Formula & Symmetry & Method & Result \\
\hline
CdTiGa2 & P4/mmm & TM & V/N 16 Å^3/atom \\
intermetallic Au$_5$Ag & P$\bar{6}$2m & AM05 & DOS within ~0.2 eV of E$_F$ 0.289 states/eV per atom \\